When CaYCu4Si4 [P4/mmm] is calculated with DFT (r2SCAN), the Y 4d electron count per atom (filled states) is 2.3, the mean energy of the filled yttrium 4d states measured from the Fermi level is -2.90 eV, the Cu 3d electron count per atom (filled states) is 9.7, the mean energy of the filled copper 3d states measured from the Fermi level is -3.74 eV, the Si 3p electron count per atom (filled states) is 3.4 and the mean energy of the filled silicon 3p states measured from the Fermi level is -3.40 eV.
When ordered Cs0.5Li0.5AgCl2 [I-42m, no. 121] is calculated with r2SCAN+rVV10, the Cs 5p electron count per atom (filled states) is 6.0, the VBM-referenced center of mass of the occupied Cs 5p partial DOS is -7.01 eV, the Ag 4d electron count per atom (filled states) is 9.9, the VBM-referenced center of mass of the occupied Ag 4d partial DOS is -2.26 eV, the Cl 3p electron count per atom (filled states) is 5.7 and the VBM-referenced center of mass of the occupied Cl 3p partial DOS is -2.68 eV.
When barium gadolinium cobalt oxide (Ba5Gd8Co4O21) [I4/m, no. 87] is calculated with r2SCAN+U, the Co 3d electron count per atom (filled states) is 7.2, the VBM-referenced center of mass of the occupied Co 3d partial DOS is -2.89 eV, the O 2p electron count per atom (filled states) is 5.1 and the VBM-referenced center of mass of the occupied O 2p partial DOS is -2.39 eV.
We ran DFT (r2SCAN) on B2 C2 Ca1 [I4/mcm, no. 140] and found that its B 2p electron count per atom (filled states) is 2.3, its C 2p electron count per atom (filled states) is 3.6 and its VBM-referenced center of mass of the occupied C 2p partial DOS is -3.51 eV.
When EuGeSbO6 [P312] is calculated with DFT (r2SCAN), the Ge 4p electron count per atom (filled states) is 0.9, the VBM-referenced center of mass of the occupied Ge 4p partial DOS is -4.26 eV, the Sb 5s electron count per atom (filled states) is 0.7, the VBM-referenced center of mass of the occupied Sb 5s partial DOS is -7.69 eV, the Sb 5p electron count per atom (filled states) is 1.1 and the VBM-referenced center of mass of the occupied Sb 5p partial DOS is -4.36 eV.
We ran DFT (r2SCAN) on strontium rhodium iridium antimonide (Sr2Rh3IrSb4) [P-4m2, no. 115] and found that its Rh 4d electron count per atom (filled states) is 8.6, its mean energy of the filled rhodium 4d states measured from the Fermi level is -2.64 eV, its Ir 5d electron count per atom (filled states) is 8.3, its mean energy of the filled iridium 5d states measured from the Fermi level is -2.83 eV, its Sb 5s electron count per atom (filled states) is 1.6 and its mean energy of the filled antimony 5s states measured from the Fermi level is -10.20 eV.
When barium nickel phosphide (BaNiP) [Cmce, no. 64] is calculated with DFT (r2SCAN), the Ba 5p electron count per atom (filled states) is 6.0, the mean energy of the filled barium 5p states measured from the Fermi level is -13.92 eV, the Ni 3d electron count per atom (filled states) is 9.0, the mean energy of the filled nickel 3d states measured from the Fermi level is -2.14 eV, the P 3p electron count per atom (filled states) is 4.4 and the mean energy of the filled phosphorus 3p states measured from the Fermi level is -3.39 eV.
When CaLaNiAu [Amm2] is calculated with DFT (r2SCAN), the Au 5d electron count per atom (filled states) is 9.7 and the mean energy of the filled gold 5d states measured from the Fermi level is -5.10 eV.
When strontium iridium silicide (Sr2Ir5Si4) [Fmmm, no. 69] is calculated with DFT (r2SCAN), the Ir 5d electron count per atom (filled states) is 8.2, the mean energy of the filled iridium 5d states measured from the Fermi level is -3.36 eV, the Si 3p electron count per atom (filled states) is 2.8 and the mean energy of the filled silicon 3p states measured from the Fermi level is -4.48 eV.
We ran DFT (r2SCAN) on intermetallic Ag3Au2In2 [C2/m, no. 12] and found that its In 5p electron count per atom (filled states) is 2.3 and its mean energy of the filled indium 5p states measured from the Fermi level is -3.95 eV.
We ran r2SCAN+rVV10 on Ba2 P1 Sb2 Sn2 [C2/m, no. 12] and found that its Ba 5p electron count per atom (filled states) is 6.0, its mean energy of the filled barium 5p states measured from the Fermi level is -13.43 eV, its Sn 5s electron count per atom (filled states) is 1.6, its mean energy of the filled tin 5s states measured from the Fermi level is -6.96 eV, its Sn 5p electron count per atom (filled states) is 2.4 and its Sb 5s electron count per atom (filled states) is 1.7.
We ran DFT (r2SCAN) on As1 P2 Sc6 Se3 [C2/m, no. 12] and found that its P 3p electron count per atom (filled states) is 4.1, its mean energy of the filled phosphorus 3p states measured from the Fermi level is -3.62 eV, its Se 4p electron count per atom (filled states) is 4.8 and its mean energy of the filled selenium 4p states measured from the Fermi level is -4.69 eV.